| Crystal | Space group | System | Theory | Remark | Result |
|---|---|---|---|---|---|
| KTlCdSiS4 | #23 | - | DFT-HSE06 | - | density 4.265 g/cm³; mean distance to the nearest neighbour 2.474 Å; lattice constant a 6.560 Å; lattice constant b 7.793 Å; lattice constant c 7.801 Å; mean distance from the Si site to its 4 nearest neighbours 2.146 Å |
| CrIr3 | #221 | uniaxial [111] strain of +1.5%, laterally clamped | OFR2 | - | net magnetic moment 0.31 μB/atom |
| Ba2FeNbO6 | P4/mmm | started as P4/mmm | DFT (LDA) | doubtful: it includes the strain energy of another functional's geometry | formation energy -2.84 eV/atom |
| AlGa3P2As2 | Cm | - | DFT-r2SCAN | - | density 4.323 g/cm³; mean distance to the nearest neighbour 2.386 Å; lattice constant a 13.05 Å; lattice constant b 3.933 Å; lattice constant c 6.810 Å; β of the conventional cell 100.0 ° |
| LuAu2 | #191 | - | AM05+SOC | - | density of states within about 0.4 eV of the Fermi level 0.560 states/eV per atom |
| Sr2UMgO6 | #225 | - | DFT-PBEsol | - | density 6.444 g/cm³; mean distance to the nearest neighbour 2.212 Å; lattice constant a 8.193 Å; mean distance from the Mg site to its 6 nearest neighbours 2.039 Å |
| N | P21 | at 1 GPa | DFT (LDA) | - | volume 15.2 Å³/atom |
| Ba2Mg5Si3 | #99 | - | WC | - | density of states within about 0.2 eV of the Fermi level 0.339 states/eV per atom |
| InBi | #187 | uniaxial strain ε = +2% along [0001] | DFT-r2SCAN | - | lattice constant a 3.387 Å; density 8.929 g/cm³; mean distance to the nearest neighbour 3.387 Å; shortest distance from In to its first shell of neighbours 3.387 Å; mean transverse strain -0.259 % |
| In7GaP5Sb3 | #160 | under biaxial strain of +1.5% in the (0001) plane | r²SCAN+SOC | - | energy relative to the unstrained cell 4.707 meV/atom; mean in-plane stress, positive in tension 1.732 GPa |
| Fe2Ga3 | #164 | - | DFT-PBEsol | - | elastic constant C13 42.44 GPa; elastic constant C33 308.6 GPa; elastic constant C44 54.30 GPa; largest spin moment on one atom 1.893 μB; magnetocrystalline anisotropy (positive for an easy axis) 0.048 meV/atom; magnetocrystalline anisotropy per volume (positive for an easy axis) 0.548 MJ/m³ |
| Ti3Co3Si2Ge | P-6 | - | MACE-MPA-0 (machine-learned potential) | - | shear modulus (Hill average) 75.17 GPa; Young's modulus (Hill average) 198.8 GPa; elastic constant C11 264.7 GPa; elastic constant C12 121.7 GPa; elastic constant C13 165.9 GPa; elastic constant C33 243.9 GPa |